formula  functional  remark  Em of the Cu–vacancy complex on Au sites [eV]
lattice diffusion of Cu in fcc Au  RPBE  the same calculation in r2SCAN missed its lab check  0.49